DFT results

formula  symmetry  case  method  work function [eV]
(101)-oriented MgNbRu2 surface  P4/mmm  outermost layer Ru, subsurface Nb  r²SCAN  4.17
(100)-oriented Ta5Mn surface  P4/mmm  outermost layer half a layer of Ta, subsurface Ta2Mn  r²SCAN  3.45
(10-11)-oriented MnBe2 surface  P6_3/mmc  outermost layer Mn, subsurface 2 Be  r²SCAN  4.21
(101)-oriented CaAuZnSi2 surface  I-4m2  outermost layer half a layer of Ca, subsurface Zn  r²SCAN  3.00